formula  symmetry  method  D_calc [g/cm³]  energy above the convex hull of competing phases [meV atom⁻¹]  cohesive energy per atom [eV per atom]  density of states at the Fermi energy [per eV per atom]
LuThRh8B8  P-4m2  r²SCAN  10.33  39  6.36  0.39